Computed values

| formula | system | theory | remark | result |
|---|---|---|---|---|
| bare Rh(111) | Zr atom (bonded to 3 N and 5 C) of intact adsorbed ZrCp(NMe2)3, coverage 1.01 per nm² | PBEsol ΔSCF on r2SCAN+rVV10 geometries | its lab check passed, but had no case like this; its calibration, in a metal, may not carry over; less sure for a transition metal in a compound | Zr 3d5/2 core-level binding energy (CLBE, Fermi-level reference, aligned to one measured peak) 180.33 eV |
| fluorinated m-ZrO₂(001) with 7.5 bridging F/nm² | - | HSE06 ΔSCF on r2SCAN+rVV10 geometries | its lab check passed, but had no case like this; its calibration, in a metal, may not carry over | zirconium 3d5/2 ionisation energy (interior line, approx. 5 Å below the surface, relative to vacuum, calibrated against a single measured line) 187.83 eV |